Calculated properties

RPBE at r2SCAN's lattice gives Y substituting for Hf neighboring B substituting for Si in zircon-type hafnium orthosilicate (charge 0, Cs symmetry, local vibrational mode: the highest of 3) (remark: its lab check passed, but had no case like this) a harmonic wavenumber of 1210 cm-1.
B3LYP-D4/C-PCM predicts that the second intermediate in the aqueous cleavage of the Si-N bond of SiF3-NHSiH3 (a cluster model of silicon nitride) by water (1 further explicit water, in pure water, associative path; at this point: adduct) has a Si-N distance (bond to the leaving group) of 1.974 Å, a Si-O distance (new bond) of 1.635 Å and an angle between the new bond and the bond to the leaving group of 87 degrees.
DD-r2SCAN predicts that the H interstitial neighboring a vacancy on the As sublattice in zinc-blende gallium(III) arsenide in F-43m (net spin 0 μB at charge 0 and 1 μB at charge -1, in a metastable form at charge 0 and -1) (remark: one charge is never the lowest (negative U); from an extrapolated curve; such barriers missed their lab check, and real ones can be far lower) has a Marcus capture barrier (electron capture at charge 0) of 0.03 eV.
r2SCAN+rVV10 on rescaled rev-vdW-DF2 geometries gives Ir substituting for one Si atom at a depth of 5.1 Å in Si/Ti-terminated Ti5Si3(0001) (remark: the same calculation in rev-vdW-DF2 missed its lab check on pure metals; the slab may have a lower magnetic state; run without spin, though it may be magnetic) a substitution energy (Ir taken from solid Ir, Si returned to solid Si) of 0.72 eV.
DFT (r2SCAN) predicts that P substituting for N neighboring Be substituting for Ga in wurtzite gallium(III) nitride in P6_3mc (charge 0, Cs symmetry, local vibrational mode: the 4th highest of 6, in a phonon gap) has an angle of the motion from the c axis (for the defect's Be) of 60 degrees.
ωB97M-V/SMD//B3LYP-D4 gives the reaction intermediate for Ge–O bond cleavage by OH⁻ in the GeO2 cluster model Ge(OH)3-OGe(OH)3 in aqueous solution (2 further explicit waters, etchant at 1 mol/L, associative path; at this point: adduct) a Ge-O Wiberg bond order (bond to the leaving group) of 0.52, an intrinsic atomic orbital charge on the central Ge of 1.71 e and an intrinsic atomic orbital charge on the leaving O of -0.95 e.
DFT (r2SCAN) gives an O atom (bonded to 3 Ga; 3.78 Å from the defect) at interstitial H (charge -1; as a hydroxyl; nearest metals Ga at 2.4 Å, Ga at 2.5 Å, Ga at 2.5 Å, Ga at 2.7 Å and Ga at 2.8 Å) in a-InGaO (In:Ga = 1:5) (remark: not checked against measurements; a learned potential made the glass; metals trap two of the electrons, and in HSE06 such forms are almost never as stable as charge +1; without the cell's charged background, about 0.2 eV higher per unit of positive charge; with the core hole its sign may differ) an initial-state O 1s binding-energy shift (relative to its element's mean in the defect-free film) of 0.97 eV and an initial-state O 1s binding-energy shift (relative to the same atom without the defect) of -0.04 eV.
HSE06 on r2SCAN geometries predicts that an O atom (bonded to 2 Ga and 1 Zn; 2.75 Å from the defect) at an O vacancy holding two H (charge 0; as two H on metals; the missing O was bonded to 2 Ga and 1 Zn; nearest metals Ga at 1.8 Å, Ga at 2.1 Å, Zn at 2.1 Å, Ga at 3.5 Å and Zn at 3.7 Å) in amorphous Ga-Zn oxide (Ga:Zn = 1:1) (remark: such values missed their lab check; a learned potential made the glass) has a quadrupole coupling C_Q of ¹⁷O of 4.54 MHz.
HSE06-D3(BJ)//r2SCAN+rVV10 gives the etch step (*Si)2(*SiI)SiI + HCl(g) → (*Si)2SiICl + *SiHI (HCl breaking the Si-Si dimer bond) on dimerized Si(100)-(2×1) with one terminal Si-I bond per dimer atom (1.18 nm² cell) (remark: includes the strain of a crowded layer; its k-points omit Γ, so the gap may be too wide) a calculated gap of the thin slab with its surface states (before the step) of 1.84 eV, a highest occupied level of the slab (before the step, relative to vacuum) of -5.86 eV, a lowest unoccupied level of the slab (before the step, relative to vacuum) of -4.01 eV, a calculated gap of the thin slab with its surface states (at the transition state) of 1.78 eV and a calculated gap of the thin slab with its surface states (with the products adsorbed) of 1.87 eV.
r2SCAN-D4//ωB97X-D3(BJ) predicts that the gas-phase formation of Ti(CH3CH2O)Br3 and HBr from TiBr4 and CH3CH2OH by protonolysis (remark: the same calculation in ωB97M-V missed its lab check on transition metals' reaction enthalpies) has a reaction enthalpy at 298 K of -22.0 kJ/mol.
HSE06-D3(BJ) predicts that the band of the Si-O stretch of O bonded to Hf and Si (mixed with the Hf-O stretch of O bonded to Hf and Si; one mode per cell) at the reacting site before the step O-HfCl3* + H2O2 → O-HfCl2(OOH)* + HCl (earlier: HfCl4 binds at O-H and loses Cl as HCl) on α-cristobalite SiO2(101) with 4.9 single silanols per nm² (1.6 nm² cell) has a mean length of the stretching bonds of 1.617 Å.
HSE06 on r2SCAN geometries gives an H atom (of a hydroxyl; nearest O at 0.987 and 1.68 Å; its O has Ga at 1.84 Å (which has 4 O), Zn at 2.03 Å (4 O)) at interstitial H (charge +1; as a hydroxyl; nearest metals Zn at 2.3 Å, Zn at 2.4 Å, Zn at 2.4 Å, Ga at 2.6 Å and Zn at 3.1 Å) in a-GaZnO (Ga:Zn = 1:5) (remark: such values missed their lab check, which had only other elements; a learned potential made the glass; includes a lasting rearrangement of the glass) a quadrupole coupling C_Q of ²H of 0.224 MHz and a field-gradient asymmetry η of 0.09.
r2SCAN ΔSCF on r2SCAN+rVV10 geometries predicts that a surface Zr atom (bonded to 6 O, and to N of the adsorbate; 1.0 Å below the adsorbate-free surface's top heavy atom) beside the adsorbed product of the step O-H* + O-Hf(NEtMe)3* → (O)2Hf(NEtMe)2* + HNEtMe (earlier: Hf(NEtMe)4 binds at O-H and loses NEtMe as HNEtMe) on hydroxylated (001) face of monoclinic-phase ZrO2 bearing 7.5 bridging OH groups per square nanometer (coverage 0.93 per nm²) (remark: its lab check passed, but had no case like this; its calibration, in a metal, may not carry over; the product may have lower forms; less sure for a transition metal in a compound) has a core-level Zr 3d5/2 binding energy (from the vacuum level of the adsorbate-free surface, calibrated to one measured line) of 186.53 eV.
DFT (r2SCAN) predicts that lanthanum-doped zinc blende Zn0.67Mg0.33O, 12.5% of cation sites, with vacancy compensation on 6.25% of cation sites (stress-free, one quasi-random Zn23Mg16La6O48 cell) (remark: not checked against measurements) has an energy relative to the wurtzite phase of 19.7 meV per formula unit.
PBEsol ΔSCF on HSE06 geometries predicts that a Ga atom (bonded to 4 O at 1.82 to 1.86 Å; 2.9 Å from the defect's centre; 0.5 Å into the amorphous InGaZn4O7 from the interface) at interstitial O (charge 0; 0.3 Å into the amorphous Al2O3 from the interface) in a stack of a-Al2O3/a-InGaZn4O7 stack (remark: atoms' shifts narrowly missed their lab check; one small model of the interface) has a core-level Ga 2p binding-energy shift (relative to the same atom without the defect) of 0.00 eV, an initial-state part of the Ga 2p shift (relative to the same atom without the defect) of -0.01 eV and a final-state (screening) part of the Ga 2p shift (relative to the same atom without the defect) of 0.01 eV.
PW6B95-D3(BJ)//ωB97X-D3(BJ) predicts that the gas-phase formation of SiH2ClOCH2CH3 and HCl from SiH2Cl2 and CH3CH2OH by protonolysis (remark: the same calculation in ωB97M-V missed its lab check on activation energies; part of the path wasn't followed, so the barrier may be higher) has an activation enthalpy at 298 K (from separated reactants, singlet path) of 29.8 kJ/mol.
ωB97M-V/SMD//B3LYP-D4 predicts that Si-C bond oxidation by H2O2(aq) (low-k organosilicate, cluster model Si(OSiH3)2(OH)-CH3) (3 further explicit waters, etchant at 1 mol/L, multistep oxidation) (remark: this method missed its lab check; the change with temperature is unreliable; probably too high, as this functional overestimates saddles with a long O-O bond) has a Gibbs energy barrier at 80 °C (largest rise from the reactants or any minimum reached first) of 186.4 kJ/mol and a log10 of the Eyring rate per bond in s⁻¹ (80 °C, 1 mol/L of etchant) of -14.7.
DD-PBE0 on HSE06 geometries predicts that a vacancy on the In sublattice neighboring W substituting for In in IGZO in P2/m (Ga and Zn ordered in rows, charge -1, spin 1/2, on the In site with 6 O at a mean 2.19 Å and the In site with 6 O at a mean 2.19 Å, about C1 symmetry, nucleus: In with 6 O at 2.09 to 2.25 Å, 3.27 Å from the atom with the most spin) (remark: sensitive to the k-mesh) has a quadrupole coupling eQVzz/h of ¹¹⁵In of 172 MHz and a net spin on the atom (in its Voronoi cell) of 0.022 electrons.
PBEsol + Kubo-Greenwood gives Mg randomly substituted for Cu in copper in Fm-3m (25.0 per 100 lattice sites, atoms at rest, averaged over directions) (remark: the lattice partly rebuilt itself on relaxing; a cell changed shape, which a film might not allow) a residual resistivity of 10.9 μΩ cm and a residual resistivity per defect concentration of 0.44 μΩ cm per % of sites.
PBEsol on HSE06 geometries gives a substitutional Mo atom in diamond (carbon) (charge +1, spin 1/2, about C2v symmetry, nucleus: C with 3 C at 1.50 to 1.52 Å and 1 Mo at 1.85 Å, 1.85 Å from the atom with the most spin, mean of 2 alike) an isotropic ¹³C hyperfine coupling a of -10.5 MHz, an axial ¹³C hyperfine coupling b (A∥ = a + 2b) of -1.02 MHz and a net spin on the atom (in its Voronoi cell) of 0.021 electrons.
r2SCAN+rVV10 predicts that the etch step (*N)3Si(NH2) + HF(g) + H2O(g) → (*N)3SiF + H2O(g) + NH3(g) (HF replacing NH2, with H2O as the proton's relay) on β-Si3N4(10-10) with surface group densities of 4.5 nm⁻² for NH2 and 4.5 nm⁻² for NH (1.32 nm² cell) (remark: this method missed its lab check on barriers; a better way to the gas may need less) has an overall barrier (largest rise from any state to a later one, desorption included) of 1.08 eV.
hybrid DFT (HSE06) gives Si substituting for Ga neighboring Mg substituting for Ga in beta-gallia (charge +1, spin 1/2, on the Ga site with 4 O at a mean 1.84 Å and the Ga site with 6 O at a mean 2.00 Å, about C1 symmetry, nucleus: Mg with 6 O at 2.00 to 2.14 Å, part of the defect, 2.14 Å from the atom with the most spin) (remark: the isotropic part lacks core polarization) a principal ²⁵Mg hyperfine value (smallest in size) of 1.20 MHz, a principal ²⁵Mg hyperfine value (middle in size) of 1.99 MHz and a principal ²⁵Mg hyperfine value (largest in size) of 2.00 MHz.
PBEsol ΔSCF on r2SCAN+rVV10 geometries predicts that a surface O atom (bonded to 2 Hf, and to Ga of the adsorbate; 0.7 Å below the adsorbate-free surface's top heavy atom) beside the adsorbed product of the step O-GaEt2* + H2O → O-GaEt(OH)* + C2H6 (earlier: GaEt3 binds at O-H and loses Et as C2H6) on hydroxylated monoclinic HfO2(-111), with 2.3 terminal OH and 2.3 bridging OH per nm² (coverage 0.76 per nm²) (remark: its lab check passed, but had no case like this; the product may have lower forms) has a core-level O 1s binding energy (from the vacuum level of the adsorbate-free surface, calibrated to one measured line) of 535.29 eV and a core-level O 1s binding-energy shift (relative to the substrate's own line) of -0.06 eV.
r2SCAN+rVV10 predicts that the band of the C-H stretch of CH bonded to two C and Co (the lower in wavenumber of 2 such; 2 modes per cell) at the reacting site after the step CoCp(CO)2 → Co(C5H5)(CO)* + CO* on bare Mo(110) (1.1 nm² cell) (remark: such values missed their lab check in r2SCAN+rVV10; the product may have lower forms) has a harmonic wavenumber of the band's lowest mode of 3149 cm-1 and a harmonic wavenumber of the band's highest mode of 3163 cm-1.
DFT (r2SCAN) gives an excess chlorine atom in a-TaC (in one cell, at the most stable site, with nearby atoms Ta 2.57, Ta 2.57, Ta 2.60, Ta 2.61, C 2.84, C 2.90 Å away) (remark: a most stable site has a host atom moved to another place, and a lower one may have been missed; a learned potential made the glass) a Bader charge of Cl of -0.74 e, a rough partial volume of Cl of 13.7 Å³ and a largest displacement of a host atom (one of Ta) of 2.87 Å.
ωB97X-D3(BJ) gives gaseous TiH3Cl a dipole moment of 0.77 D.
r2SCAN+rVV10 predicts that a surface Co atom (bonded to 9 Co, and to O of the adsorbate; 0.1 Å above the adsorbate-free surface's top heavy atom; one of 2 alike) beside intact adsorbed butanal on clean (0001) surface of cobalt (coverage 1.19 per nm²) has a shortest bond length Co-Co of 2.42 Å, a longest bond length Co-Co of 2.56 Å and a bond length Co-O (to the adsorbate) of 2.02 Å.
DFT (PBEsol) gives an isolated Co adatom on Ta(110) under 3% biaxial compressive strain (remark: not checked against measurements; functionals disagree on its spin) a hopping diffusion barrier in the easiest direction of 0.517 eV.
RPBE//rev-vdW-DF2 gives Si3H8(ads) → SiH3SiHSiH3(ads) + H(ads) on WSi2(112) (tetragonal, Si termination, F precoverage 14.5 nm⁻²) (1.24 nm² cell) (remark: the layer has a lower arrangement that the search missed; the surface itself rearranges; counts from the reactant's rearranged layer; the top may be too high, as its layer is in a higher form than the reactant's; may include a further rebuilding of the surface) an energy of the transition state relative to the gas-phase reactant of 1.76 eV and an energy of the transition state less that on the clean surface, both relative to the gas of 1.06 eV.
TASK gives a Ga vacancy containing 2 extra H near the interface of an amorphous Al2O3 film on amorphous InGaZnO4 (2.2 Å into the amorphous InGaZnO4 from interface 1) (remark: one site in one model; shallow levels aren't counted; the passivant doesn't stay bonded at the defect; includes a wider rearrangement of the stack) a stable charge with the Fermi level at the VBM of amorphous InGaZnO4 of 3 e and a stable charge with the Fermi level at the CBM of amorphous InGaZnO4 of -1 e.
PBEsol on r2SCAN geometries gives W substituting for Ti in titanium monosilicide in Pnma (rich limits set by the pure elements or spontaneous vacancies, ignoring other compounds) (remark: not checked against measurements) a solution energy (Ti-rich, W from bulk W) of 1.45 eV and a solution energy (Si-rich, W from bulk W) of -0.26 eV.
r2SCAN+rVV10 predicts that the band of the symmetric N-C stretch of CH3 bonded to N (one mode per cell) at the reacting site before the step SiMe3* → SiMe2* + Me* (earlier: SiMe3(NMe2) dissociates at its bond to NMe2) on clean (111) surface of iridium (1.0 nm² cell) (remark: such values missed their lab check in r2SCAN+rVV10) has a harmonic wavenumber of 915 cm-1 and a harmonic wavenumber with D in place of H of 796 cm-1.